PBE run on tetragonal ordered Hf0.5Zr0.5O2 in P-4m2, #115, (001) in-plane biaxial strain of +2.4%, no out-of-plane cell relaxation finished: theoretical minimum direct energy gap = 4.000 eV
GW (G₀W₀@PBE) run on trigonal ordered MgSe0.25Te0.75 in P3m1, #156, biaxial ε∥ = -0.5%, (0001) plane finished: theoretical minimum direct energy gap = 3.333 eV